Simulation summary

Within PET-OMat-S (machine-learned potential), FeCu2Au in R-3m is found to have an incompressibility of 142 GPa.
Within r²SCAN, LaIr2Zn2 in I4/mmm is found to have an incompressibility of 129 GPa.
Within r²SCAN, Sr3Al2Sn4 in C2/m is found to have an incompressibility of 41 GPa.
Within HISS, HfTiSi in P4/nmm is found to have an incompressibility of 128 GPa.
ordered YAs0.75P0.25 in Pm-3m was studied in PET-OMat-S (machine-learned potential), where its incompressibility equals 76 GPa.
Within MACE-MPA-0 (machine-learned potential), Ni2Se3 in P2_1/m is found to have an incompressibility of 61 GPa.
MnCoNi6 in Pmm2 was studied in SevenNet-l3i5 (machine-learned potential), where its incompressibility equals 181 GPa.
HfNbSnS6 in R3 was studied in rVV10, where its incompressibility equals 36 GPa.
Within PET-MAD-S 1.6 (machine-learned potential), Hf2Ta3Bi4 in Cm is found to have an incompressibility of 73 GPa.
PtNi7 in Cmmm was studied in MEAM (force field), where its incompressibility equals 196 GPa.
YCoC in P42/mmc was studied in GGA-PBEsol, where its incompressibility equals 151 GPa.
Within vdW-DF2, IrPb2 in Fm-3m is found to have an incompressibility of 64 GPa.
Within EAM (force field), Co3AgCu4 in P2/m is found to have an incompressibility of 129 GPa.
Within EAM (force field), Pt5Ni3 in I-4m2 is found to have an incompressibility of 235 GPa.
TiRh5Ni2 in I4/mmm was studied in PET-OMat-S (machine-learned potential), where its incompressibility equals 214 GPa.
Within PET-OMat-S (machine-learned potential), Y3TiN in Pm-3m is found to have an incompressibility of 73 GPa.
Within PBEsol+U, barium zirconium oxide in Pm-3m (fixed BaNpO3 cell) is found to have an incompressibility of 74 GPa.
Y2Ru3Cu in R-3m was studied in PET-MAD-S 1.6 (machine-learned potential), where its incompressibility equals 135 GPa.
Within EAM (force field), W2PtAl3 in R-3m (remark: doubtful: it relaxed to a cell whose proportions differ from the given one's by over 8%) is found to have an incompressibility of 200 GPa.
Within GGA-PBEsol, Au2GaSb2 in Cmc2_1 is found to have an incompressibility of 64 GPa.
Pb7SiC4 in P3m1 was studied in PET-MAD-S 1.6 (machine-learned potential), where its incompressibility equals 43 GPa.
Mn2Fe3Al in P4/mmm was studied in PET-OMat-S (machine-learned potential), where its incompressibility equals 206 GPa.
Pt5PbGe in P4/mmm was studied in GGA-PBEsol, where its incompressibility equals 204 GPa.
Within GGA-PBEsol, Pb4Po3Te in Pm-3m is found to have an incompressibility of 43 GPa.